Calculated properties

formula; space group; method; result
ZrTiN2; R-3m; DFT-r2SCAN; "rms displacement along one axis at 0 K (Zr) 0.032 Å; rms displacement along one axis at 0 K (Ti) 0.041 Å; rms displacement along one axis at 0 K (N) 0.051 Å"
BaHCl; P4/nmm; DFT-r2SCAN; "rms displacement along one axis at 0 K (Ba) 0.040 Å; rms displacement along one axis at 0 K (H) 0.147 Å; rms displacement along one axis at 0 K (Cl) 0.062 Å"
Zr5AlSb3; P63/mcm; DFT-r2SCAN; "rms displacement along one axis at 0 K (Zr) 0.036 Å; rms displacement along one axis at 0 K (Al) 0.048 Å; rms displacement along one axis at 0 K (Sb) 0.034 Å"
In3Se4; R-3m; r2SCAN+rVV10; "rms displacement along one axis at 0 K (In) 0.044 Å; rms displacement along one axis at 0 K (Se) 0.045 Å"
Sc2Se3; Fddd; DFT-r2SCAN; "rms displacement along one axis at 0 K (Sc) 0.048 Å; rms displacement along one axis at 0 K (Se) 0.042 Å"
Ni-diopside (NiCaSi2O6); -; r2SCAN+U; "rms displacement along one axis at 0 K (Ca) 0.048 Å; rms displacement along one axis at 0 K (Ni) 0.039 Å; rms displacement along one axis at 0 K (Si) 0.040 Å; rms displacement along one axis at 0 K (O) 0.054 Å"
Au3P11; Cm; DFT-r2SCAN; "rms displacement along one axis at 0 K (Au) 0.043 Å; rms displacement along one axis at 0 K (P) 0.048 Å"
HfZnMgO4; Imma; DFT-r2SCAN; "rms displacement along one axis at 0 K (Mg) 0.050 Å; rms displacement along one axis at 0 K (Zn) 0.041 Å; rms displacement along one axis at 0 K (Hf) 0.029 Å; rms displacement along one axis at 0 K (O) 0.052 Å"
Hf5GaSn3; P63/mcm; DFT-r2SCAN; "rms displacement along one axis at 0 K (Hf) 0.031 Å; rms displacement along one axis at 0 K (Ga) 0.039 Å; rms displacement along one axis at 0 K (Sn) 0.034 Å"
MgCaB14; Imma; DFT-r2SCAN; "rms displacement along one axis at 0 K (Ca) 0.047 Å; rms displacement along one axis at 0 K (Mg) 0.050 Å; rms displacement along one axis at 0 K (B) 0.050 Å"
Mg(H2PO4)2·2H2O; P2_1/c; r2SCAN+rVV10; "rms displacement along one axis at 0 K (Mg) 0.053 Å; rms displacement along one axis at 0 K (H) 0.131 Å; rms displacement along one axis at 0 K (P) 0.045 Å; rms displacement along one axis at 0 K (O) 0.066 Å"
BaAg; Pnma; DFT-r2SCAN; "rms displacement along one axis at 0 K (Ba) 0.046 Å; rms displacement along one axis at 0 K (Ag) 0.051 Å"
SrAs2O6; P-31m; DFT-r2SCAN; "rms displacement along one axis at 0 K (Sr) 0.040 Å; rms displacement along one axis at 0 K (As) 0.033 Å; rms displacement along one axis at 0 K (O) 0.052 Å"
Mg3HfZr2N6; C2/m; DFT-r2SCAN; "rms displacement along one axis at 0 K (Mg) 0.052 Å; rms displacement along one axis at 0 K (Hf) 0.027 Å; rms displacement along one axis at 0 K (Zr) 0.032 Å; rms displacement along one axis at 0 K (N) 0.051 Å"
AlKBr4; Pnna; r2SCAN+rVV10; "rms displacement along one axis at 0 K (K) 0.071 Å; rms displacement along one axis at 0 K (Al) 0.057 Å; rms displacement along one axis at 0 K (Br) 0.059 Å"
Ca4P6N12S; I-43m; DFT-r2SCAN; "rms displacement along one axis at 0 K (Ca) 0.050 Å; rms displacement along one axis at 0 K (P) 0.037 Å; rms displacement along one axis at 0 K (N) 0.055 Å; rms displacement along one axis at 0 K (S) 0.055 Å"
monoclinic Cu2GeS3; -; DFT-r2SCAN; "rms displacement along one axis at 0 K (Cu) 0.052 Å; rms displacement along one axis at 0 K (Ge) 0.041 Å; rms displacement along one axis at 0 K (S) 0.050 Å"
VO2; Pbca; r2SCAN+U; "rms displacement along one axis at 0 K (V) 0.037 Å; rms displacement along one axis at 0 K (O) 0.054 Å"
Bi4Te3S3; R3m; r2SCAN+rVV10; "rms displacement along one axis at 0 K (Bi) 0.038 Å; rms displacement along one axis at 0 K (Te) 0.040 Å; rms displacement along one axis at 0 K (S) 0.058 Å"
Ag2Y2SeS3; Cm; DFT-r2SCAN; "rms displacement along one axis at 0 K (Ag) 0.052 Å; rms displacement along one axis at 0 K (Y) 0.041 Å; rms displacement along one axis at 0 K (Se) 0.043 Å; rms displacement along one axis at 0 K (S) 0.052 Å"
Mg3IrO6; R-3; DFT-r2SCAN; "rms displacement along one axis at 0 K (Mg) 0.051 Å; rms displacement along one axis at 0 K (Ir) 0.026 Å; rms displacement along one axis at 0 K (O) 0.054 Å"
orthorhombic BaSi2O5; -; DFT-r2SCAN; "rms displacement along one axis at 0 K (Ba) 0.043 Å; rms displacement along one axis at 0 K (Si) 0.045 Å; rms displacement along one axis at 0 K (O) 0.064 Å"
BiBa3O3Cl3; Pnma; r2SCAN+rVV10; "rms displacement along one axis at 0 K (Ba) 0.040 Å; rms displacement along one axis at 0 K (Bi) 0.035 Å; rms displacement along one axis at 0 K (O) 0.063 Å; rms displacement along one axis at 0 K (Cl) 0.065 Å"
FeRbS2; C2/c; r2SCAN+rVV10; "rms displacement along one axis at 0 K (Rb) 0.055 Å; rms displacement along one axis at 0 K (Fe) 0.047 Å; rms displacement along one axis at 0 K (S) 0.059 Å"
In3Pd2; P-3m1; DFT-r2SCAN; "rms displacement along one axis at 0 K (Pd) 0.040 Å; rms displacement along one axis at 0 K (In) 0.039 Å"
TiFeSbO6; P4_2nm; r2SCAN+U; "rms displacement along one axis at 0 K (Fe) 0.039 Å; rms displacement along one axis at 0 K (Ti) 0.039 Å; rms displacement along one axis at 0 K (Sb) 0.028 Å; rms displacement along one axis at 0 K (O) 0.053 Å"
InPdF6; P-1; DFT-r2SCAN; "rms displacement along one axis at 0 K (Pd) 0.035 Å; rms displacement along one axis at 0 K (In) 0.037 Å; rms displacement along one axis at 0 K (F) 0.066 Å"
Sr2YAg5S6; C2/m; DFT-r2SCAN; "rms displacement along one axis at 0 K (Ag) 0.052 Å; rms displacement along one axis at 0 K (Sr) 0.045 Å; rms displacement along one axis at 0 K (Y) 0.041 Å; rms displacement along one axis at 0 K (S) 0.054 Å"
Cu2Mg2Ca3Sb4; P-3m1; r2SCAN+rVV10; "rms displacement along one axis at 0 K (Ca) 0.055 Å; rms displacement along one axis at 0 K (Mg) 0.059 Å; rms displacement along one axis at 0 K (Cu) 0.052 Å; rms displacement along one axis at 0 K (Sb) 0.039 Å"
BiMgVO5; P21/c; DFT-r2SCAN; "rms displacement along one axis at 0 K (Bi) 0.031 Å; rms displacement along one axis at 0 K (Mg) 0.051 Å; rms displacement along one axis at 0 K (V) 0.038 Å; rms displacement along one axis at 0 K (O) 0.061 Å"
ThSc3Rb3Te8; R-3m; r2SCAN+rVV10; "rms displacement along one axis at 0 K (Rb) 0.055 Å; rms displacement along one axis at 0 K (Sc) 0.051 Å; rms displacement along one axis at 0 K (Th) 0.034 Å; rms displacement along one axis at 0 K (Te) 0.041 Å"
CdI2-type NiO2; -; r2SCAN+U+rVV10; "rms displacement along one axis at 0 K (Ni) 0.034 Å; rms displacement along one axis at 0 K (O) 0.050 Å"